Computed values

Compound & Space group & System & Theory & Remark & Result \\
\hline
MgZnO2 & Pmc21 & Ru on Mg's site, an ordered alloy & HSE06 hybrid DFT & - & emission FWHM at room temperature for hole capture in charge state 0 0.62 eV \\
monoclinic GaAl7N8 & Cm, no. 8 & platinum replacing gallium (Pt_Ga), chemically ordered alloy & HSE06 hybrid DFT & - & emission FWHM at room temperature for hole capture in charge state -1 0.52 eV \\
C-type dysprosium(III) oxide & - & dysprosium-site silver, on the 8a site with 6 O neighbours at a mean 2.28 Å & DD-RSH-CAM & - & photoluminescence linewidth at room temperature for recombination of a conduction-band electron with the defect in charge state -1 0.76 eV \\
rhombohedral BaTiO3 & R3m & W on Ba's site & HSE06 hybrid DFT & a charge may not be stable & emission FWHM at room temperature for hole capture in charge state +3 0.66 eV \\
B-Nb2O5 & C2/c & Co on Nb's site & DD-RSH-CAM & this method missed its lab check on levels & photoluminescence linewidth at room temperature for recombination of a conduction-band electron with the defect in charge state -1 0.75 eV \\
tetragonal MgZnSe2 & P-4m2, no. 115 & hafnium replacing zinc (Hf_Zn), chemically ordered alloy & DD-RSH-CAM & - & emission FWHM at room temperature for hole capture in charge state +1 0.36 eV \\
monoclinic Al7BN8 & Cm, no. 8 & rhenium replacing boron (Re_B), chemically ordered alloy & HSE06 hybrid DFT & - & emission FWHM at room temperature for hole capture in charge state 0 0.59 eV \\
rhombohedral YOF & R-3m & Br on F's site & DD-RSH-CAM & a charge may not be stable & photoluminescence linewidth at room temperature for recombination of a conduction-band electron with the defect in charge state +1 0.79 eV \\
monoclinic YAl3N4 & Cm, no. 8 & strontium replacing yttrium (Sr_Y), chemically ordered alloy & HSE06 hybrid DFT & not checked against measurements & photoluminescence linewidth at room temperature for recombination of a conduction-band electron with the defect in charge state 0 0.61 eV \\
zircon-type ZrSiO4 & - & chromium replacing zirconium (Cr_Zr) & DD-RSH-CAM & a charge may not be stable; this method missed its lab check on levels & emission FWHM at room temperature for hole capture in charge state -2 0.80 eV \\
orthorhombic Si2CN4 & Aea2, no. 41 & cobalt replacing silicon (Co_Si) & HSE06 hybrid DFT & this method missed its lab check on levels & photoluminescence linewidth at room temperature for recombination of a conduction-band electron with the defect in charge state -1 0.71 eV \\
tetragonal InAlP2 & P-4m2, no. 115 & gold replacing indium (Au_In) & HSE06 hybrid DFT & - & emission FWHM at room temperature for hole capture in charge state -2 0.23 eV \\
paratellurite (TeO2) & - & manganese replacing tellurium (Mn_Te) & DD-RSH-CAM & this method missed its lab check on levels & photoluminescence linewidth at room temperature for recombination of a conduction-band electron with the defect in charge state -1 0.88 eV \\
cubic InAl3As4 & P-43m, no. 215 & potassium replacing aluminum (K_Al), chemically ordered alloy & DD-RSH-CAM & - & photoluminescence linewidth at room temperature for recombination of a conduction-band electron with the defect in charge state -1 0.26 eV \\
tetragonal GaAlSb2 & P-4m2, no. 115 & platinum replacing gallium (Pt_Ga), chemically ordered alloy & DD-RSH-CAM & a lower state may be missing & photoluminescence linewidth at room temperature for recombination of a conduction-band electron with the defect in charge state 0 0.19 eV \\
cubic Ga3AlP4 & P-43m, no. 215 & palladium replacing aluminum (Pd_Al), chemically ordered alloy & DD-RSH-CAM & - & photoluminescence linewidth at room temperature for recombination of a conduction-band electron with the defect in charge state 0 0.26 eV \\